Ti3VIr6 in P21/m / DFT-r2SCAN / volume: 15 Å3/atom
Rb7H5Cl in Cmcm / r2SCAN+rVV10 / volume: 32 Å3/atom